Computed values

LDA gives Ca-doped rock-salt BaO (1 Ca replacing Ba in 16 formula units) (at zero stress) (remark: not checked against measurements) an energy relative to 0.937 rock-salt BaO + 0.063 rock-salt CaO of 45.7 meV per formula unit.